Computed values

crystal, symmetry, case, functional, mean radial shift ⟨Δr⟩ of the defect's first neighbours (negative if inward) [Å], maximum atomic displacement in the host lattice [Å]
MgZn5O6 (magnesium zinc oxide), "P3m1, no. 156", "neutral O vacancy (site 1 of 6), 36-atom cell", DFT (PBE), -0.205, 0.279
bixbyite In2O3, Ia-3, "neutral In vacancy (site 2 of 2), 40-atom cell", DFT (PBE), 0.210, 0.223